Simulation summary

* Lu3AgO6 (space group P-1, No. 2): PBEsol lowest optical phonon frequency at Γ (imaginary shown as negative) 86.18 cm^-1
* BeCd4S2Te3 (space group R3m): PBEsol lowest optical phonon frequency at Γ (imaginary shown as negative) 20.02 cm^-1
* RhPt4Al5 (space group P4/mmm, No. 123): PET-OMat-S (machine-learned potential) lowest optical phonon frequency at Γ (imaginary shown as negative) 41.90 cm^-1
* PbCdSn2Se4 (space group P2/m, No. 10), +1.5% axial strain along [100] at fixed cross-section: r2SCAN lowest optical phonon frequency at Γ (imaginary shown as negative) -33.80 cm^-1
* CdPbSTe (space group Pmm2, No. 25): HSE06 lowest optical phonon frequency at Γ (imaginary shown as negative) 45.30 cm^-1
* SrSn2Ge2 (space group P-3m1, No. 164): HSE06 lowest optical phonon frequency at Γ (imaginary shown as negative) 77.75 cm^-1
* Mg2Zn3Se4Te (space group R3m): PBEsol lowest optical phonon frequency at Γ (imaginary shown as negative) 24.49 cm^-1, mean phonon thermal conductivity κ_ph at a temperature of 300 K 5.448 W/m·K, lattice thermal conductivity perpendicular to the c axis at 300 K 6.601 W/m·K, average lattice thermal conductivity of the isotopically pure crystal at 300 K 5.656 W/m·K
* TiRuIrSn (space group I-4m2, No. 119): PBEsol lowest optical phonon frequency at Γ (imaginary shown as negative) 130.4 cm^-1, phonon-limited basal-plane resistivity at 300 K 90.15 μΩ-cm, phonon-induced electrical resistivity in the c direction at 300 K 13.89 μΩ-cm, λ_e-ph 0.556, electron mean free path at 300 K 9.684 nm
* MgSnO2 (space group I4mm), +1% biaxial strain in the (100) plane, other dimensions held: rVV10 lowest optical phonon frequency at Γ (imaginary shown as negative) 196.2 cm^-1
* AlB2-type zirconium diboride, sheared by +6.75% between the [11-20] and [1-100] axes: SOGGA lowest optical phonon frequency at Γ (imaginary shown as negative) 439.5 cm^-1
* cadmium sulfide (CdS) (space group R3m, No. 160): PBEsol lowest optical phonon frequency at Γ (imaginary shown as negative) 38.53 cm^-1
* TaWSe3Te (space group P3m1): rVV10 lowest optical phonon frequency at Γ (imaginary shown as negative) 18.47 cm^-1
* CdHgBe5S7 (space group R3m, No. 160): PBEsol lowest optical phonon frequency at Γ (imaginary shown as negative) 25.97 cm^-1, ε_∞ (isotropic average) 6.188, zero-frequency electronic refractive index (directional average) 2.488
* Ti2PtIn (space group P4/mmm, No. 123): PBEsol lowest optical phonon frequency at Γ (imaginary shown as negative) 67.59 cm^-1
* HfAl2Mn3 (space group P4/mmm, No. 123), sheared by +5.4% between the [100] and [001] axes: MACE-MPA-0 (machine-learned potential) lowest optical phonon frequency at Γ (imaginary shown as negative) 105.8 cm^-1
* Hf2MgN (space group Cmcm, No. 63), in the Hf2ZnN lattice: r2SCAN lowest optical phonon frequency at Γ (imaginary shown as negative) 92.31 cm^-1
* lithium sodium sulfate (NaLiSO4) (space group I-4, No. 82): HSE06 lowest optical phonon frequency at Γ (imaginary shown as negative) 112.8 cm^-1
* NbMoSi4 (space group C2/m, No. 12), at p = 6 GPa: PBEsol lowest optical phonon frequency at Γ (imaginary shown as negative) 203.3 cm^-1
* LaZnSi (space group P-6m2, No. 187): LDA lowest optical phonon frequency at Γ (imaginary shown as negative) 114.0 cm^-1
* V3PdN (space group Pm-3m, No. 221): LDA lowest optical phonon frequency at Γ (imaginary shown as negative) 167.1 cm^-1
* Ge2SiN4 (space group Imma, No. 74), (001) plane strained biaxially by -2.25%: PBEsol lowest optical phonon frequency at Γ (imaginary shown as negative) 166.8 cm^-1, mean phonon thermal conductivity κ_ph at a temperature of 300 K 65.69 W/m·K, average lattice thermal conductivity of the isotopically pure crystal at 300 K 71.05 W/m·K
* Hf2TaMo3 (space group P4mm, No. 99): PBEsol lowest optical phonon frequency at Γ (imaginary shown as negative) 45.54 cm^-1, phonon-limited basal-plane resistivity at 300 K 16.99 μΩ-cm, phonon-induced electrical resistivity in the c direction at 300 K 48.98 μΩ-cm, λ_e-ph 0.698, electron mean free path at 300 K 4.660 nm
* chalcopyrite cadmium silicon arsenide (space group I-42d, No. 122): PBEsol lowest optical phonon frequency at Γ (imaginary shown as negative) 44.87 cm^-1
* ScPtP (space group F-43m, No. 216): PBEsol lowest optical phonon frequency at Γ (imaginary shown as negative) 198.4 cm^-1